DFT results

We ran PBEsol ΔSCF on r2SCAN+rVV10 geometries on a surface W atom (bonded to 10 W, and to N of the adsorbate; 0.2 Å above the adsorbate-free surface's top heavy atom; one of 3 alike) beside intact adsorbed HfCp(NMe2)3 on bare W(110) surface (surface concentration Γ = 0.88 nm⁻²) (remark: its lab check passed, but had no case like this) and found that its binding energy of the W 4f7/2 photoemission line (zero at the Fermi level, calibrated using one measured line) is 31.31 eV and its tungsten 4f7/2 core-electron binding energy shift (ΔCEBE) from the same level in the substrate is -0.08 eV.
We ran PBEsol ΔSCF on r2SCAN geometries on a W atom (bonded to 1 O at 2.10 Å, 8 W at 2.52 to 3.20 Å and 1 Hf at 2.92 Å; 0.3 Å into the electrode from the electrode's outer plane) in a stack of W(110)/amorphous HfO₂/W(110) with an excess of 6.2 O atoms nm⁻² (remark: atoms' shifts narrowly missed their lab check; one small model of the interface; the stack has a lower, rebuilt form) and found that its tungsten 4f7/2 photoelectron binding energy Eb below the Fermi level, calibrated to one experimental reference line is 30.83 eV, its W 4f core-level shift (CLS) with respect to the mean line inside the electrode is -0.29 eV, its tungsten 4f binding energy shift excluding final-state screening, measured from the average line inside the electrode is -0.26 eV and its final-state contribution to the W 4f core-level shift relative to the mean line inside the electrode is -0.03 eV.
When a W atom (bonded to 5 Cl, and to O of the surface) of intact adsorbed WCl5 on Ir(111) surface with a 1/4 ML (2×2) oxygen overlayer in fcc hollow sites (surface concentration Γ = 0.98 nm⁻²) is calculated with RPBE ΔSCF on r2SCAN+rVV10 geometries (remark: its lab check passed, but had no case like this; its calibration, in a metal, may not carry over; a bond of the surface opens; less sure for a transition metal in a compound), the binding energy of the W 4f7/2 photoemission line (zero at the Fermi level, calibrated using one measured line) is 33.09 eV.